Simulation summary

According to PBE+D3(BJ), SnSSe (P2/m, no. 10) ([001] axis strained uniaxially by +3%) has an energy difference ΔE with respect to the unstrained lattice of 6.317 meV per atom and a uniaxial stress (tension positive) of 2.792 GPa.
According to PBE, In<sub>2</sub>AlSbAs<sub>2</sub> (I-4m2, no. 119) (ε<sub>biax</sub> = -1% in the (001) plane) has an energy difference ΔE with respect to the unstrained lattice of 1.362 meV per atom and an average in-plane stress (tensile positive) of -0.743 GPa.
According to SCAN, α-GeTe (R3m, no. 160) ([11-20] axis strained uniaxially by +0.5%) has an energy difference ΔE with respect to the unstrained lattice of 0.111 meV per atom and a uniaxial stress (tension positive) of 0.389 GPa.
According to PET-MAD-S 1.6 (machine-learned potential), ordered Sr<sub>0.5</sub>Ca<sub>0.5</sub>Mo<sub>0.5</sub>W<sub>0.5</sub>O<sub>4</sub> (I-4, no. 82) (ε<sub>biax</sub> = +1% in the (001) plane) has an energy difference ΔE with respect to the unstrained lattice of 1.305 meV per atom and an average in-plane stress (tensile positive) of 1.499 GPa.
According to r2SCAN, yttrium aluminum oxide (YAl<sub>3</sub>O<sub>6</sub>) (R3, no. 146) ([0001] axis strained uniaxially by +2.4%) has an energy difference ΔE with respect to the unstrained lattice of 4.827 meV per atom and a uniaxial stress (tension positive) of 7.035 GPa.
At the PET-MAD-S 1.6 (machine-learned potential) level, palladium selenide (PdSe<sub>2</sub>) (Pa-3, no. 205) (ε<sub>biax</sub> = +1.6% in the (111) plane) shows an energy difference ΔE with respect to the unstrained lattice of 3.346 meV per atom and an average in-plane stress (tensile positive) of 1.629 GPa.
At the PBEsol level, ordered InP<sub>0.5</sub>As<sub>0.5</sub> (Pmn2<sub>1</sub>, no. 31) ([010], [001] shear strain component = +1.5%) shows an energy difference ΔE with respect to the unstrained lattice of 0.442 meV per atom and a τ<sub>shear</sub> of 0.352 GPa.
At the MACE-MPA-0 (machine-learned potential) level, nickel oxide (NiO) (Fm-3m, no. 225) (ε<sub>biax</sub> = +1% in the (001) plane) (remark: not the ground state) shows an energy difference ΔE with respect to the unstrained lattice of 2.284 meV per atom and an average in-plane stress (tensile positive) of 3.763 GPa.
At the GFN1-xTB (tight binding) level, ordered MoS<sub>1.5</sub>Se<sub>0.5</sub> (R3m, no. 160) (ε<sub>biax</sub> = -3% in the (0001) plane) (remark: doubtful: it relaxed to a cell whose proportions differ from the given one's by over 8%) shows an energy difference ΔE with respect to the unstrained lattice of 19.46 meV per atom and an average in-plane stress (tensile positive) of -5.998 GPa.
At the MEAM (force field) level, the Co-Cu compound CoCu (P-6m2, no. 187) (ε<sub>biax</sub> = +1.5% in the (10-10) plane) shows an energy difference ΔE with respect to the unstrained lattice of 4.473 meV per atom and an average in-plane stress (tensile positive) of 4.014 GPa.
According to rigid-ion Morse (force field), ordered ZrGe<sub>0.5</sub>Si<sub>0.5</sub>O<sub>4</sub> (I-4, no. 82) (+3% (110) biaxial strain, out-of-plane dimension fixed) has an energy difference ΔE with respect to the unstrained lattice of 29.48 meV per atom and an average in-plane stress (tensile positive) of 13.88 GPa.
At the PBE level, ordered AlAs<sub>0.5</sub>Sb<sub>0.5</sub> (P3m1, no. 156) ([1-100] axis strained uniaxially by +1.5%) shows an energy difference ΔE with respect to the unstrained lattice of 1.617 meV per atom and a uniaxial stress (tension positive) of 1.305 GPa.